Simulation summary

At the HSE06+D3(BJ) level, SeO2 in P1 shows a computed band gap of 4.73 eV.
At the HSE level, stannite Cu₂HgGeS₄ in I-42m (-1% isotropic strain within the (100) plane) shows a computed band gap of 1.15 eV. As measured, unstrained Cu2HgGeS4 (high-temperature orthorhombic, Pmn21) has a band gap of 1.6 eV.